According to r2SCAN meta-GGA, C3 Ca2 Th2 [No. 199] has a formation energy from the elements of -0.08 eV/atom. At the r2SCAN meta-GGA level, ScZrTa2N4 [P-3m1] shows a formation energy from the elements of -1.67 eV/atom. According to r2SCAN meta-GGA, Co1 Gd1 Re1 [No. 74] has a formation energy from the elements of -0.07 eV/atom. At the r2SCAN meta-GGA level, Al2O3 [Pmc21] shows a formation energy from the elements of -3.24 eV/atom. Experimentally, Al2O3 (α, R-3c) has a formation enthalpy of -1675.7 kJ/mol.